First-principles data

Calculations on the reaction MoO2Cl2 → MoO2Cl* + Cl* at a full inhibitor layer of aniline (bound by aniline → C6H6N* + ½ H2; 2.0 per nm²) on bare Co(0001) (1.47 nm² cell, gas at 10 Pa) with transition-state theory on optB88-vdW//r2SCAN+rVV10 (remark: not checked against measurements; a higher saddle may lie on the way; from a constrained structure, not a true saddle; the inhibitors move aside, over an unknown barrier; with estimated vibrations) yield a log10 of the backward rate constant (s⁻¹) at 400 °C of 11.5 and a log10(forward TOF / s⁻¹) at 400 °C, without the back reaction of 4.2.